When RuH(PF3)2(a) → Ru(PF3)2(a) + H(a) on RuAl(110)-Al/Ru is calculated with harmonic transition-state theory on RPBE//rev-vdW-DF2 (remark: the saddle has no imaginary mode on a rigid slab), the log10 of the forward rate constant in s⁻¹ (200 °C) is 13.0, the log10 of the forward rate constant in s⁻¹ (300 °C) is 12.9 and the log10 of the forward rate constant in s⁻¹ (400 °C) is 12.9.